DFT results

According to DFT (r2SCAN), Zr2Te3 [R-3] has a photon-energy span of the hyperbolic band of 0.06 eV, a C* of 4, a lightness L* of 65, an a* (CIE 1976 L*a*b*) of 3, a yellowness (b*) of 2 and a lowest plasma energy E_p over electric-field directions of 0.78 eV. At the DFT (r2SCAN) level, NiFe3H [Pm-3m] shows a volume per atom of 9.6 A^3/atom. At the DFT (r2SCAN) level, Ta3In2S6 [R32] shows a volume per atom of 22.4 A^3/atom. According to strained cells' levels (r2SCAN, without spin-orbit coupling), AgAlTe2 [I-42d] (temperature: 600, bands: hse06, carriers: electrons, doping: 19) has a CBM deformation potential E_def of 6.1 eV.